DFT results

formula, symmetry, method, isotropic Eliashberg T_c [K]
LaH, "Fm-3m, No. 225", isotropic Eliashberg theory in PBEsol, 0.0
AuThSi, "P-6m2, No. 187", isotropic Eliashberg theory in PBEsol, 7.7
Pb2InTl, "P4/mmm, No. 123", isotropic Eliashberg theory in PBEsol, 3.7
In5IrYb, "P4/mmm, No. 123", isotropic Eliashberg theory in PBEsol, 0.0
LiN, Immm, isotropic Eliashberg theory in r²SCAN, 0.0
CsCl-type PdLi, "Pm-3m, No. 221", isotropic Eliashberg theory in PBEsol, 0.0
Sr2C6P, P-3m1, isotropic Eliashberg theory in PBEsol, 0.0
HgNb3Ti, "I4mm, No. 107", isotropic Eliashberg theory in PBEsol, 6.5